First-principles data

TiGe3O8 (Immm) / vdW-DF-cx / calculated band gap: 1.45 eV